| Crystal | Space group | Method | Remark | Magnetization M [μB/atom] |
|---|---|---|---|---|
| CuNbN2 | R-3m | r2SCAN+rVV10 | - | 0.00 |
| tetragonal ScFe | I4/mcm | PBEsol | the magnetic order is undecided | 0.38 |
| hexagonal Mo15S19 | P63/m | r2SCAN | the magnetic order is undecided | 0.03 |
| triclinic Ba6Bi2O11 | P1 | r2SCAN | - | 0.00 |